Mg in the Σ = 5 (310) symmetric tilt boundary of fcc Ir, tilt axis [001], substitutional at Ir site, 1.07 solute atoms/nm² / LAK + Landauer transport (remark: the same calculation in r2SCAN missed its lab check on pure metals' clean boundaries; may not be converged) / ΔRA relative to the clean boundary -0.016 fΩ m² / Sharvin-corrected specific resistance 0.804 fΩ m² / average electron reflection coefficient 61.8 % / Landauer conductance per unit cross-sectional area 0.7690 ×10¹⁵ S/m²
Ru at the symmetric Σ9 (114)[1-10] tilt GB in W (bcc), substitutional at W site, 1.17 solute atoms/nm² / LAK + Landauer transport (remark: the same calculation in r2SCAN missed its lab check on pure metals' clean boundaries; may not be converged) / ΔRA relative to the clean boundary 0.030 fΩ m² / Sharvin-corrected specific resistance 1.57 fΩ m² / average electron reflection coefficient 54.6 % / Landauer conductance per unit cross-sectional area 0.3474 ×10¹⁵ S/m²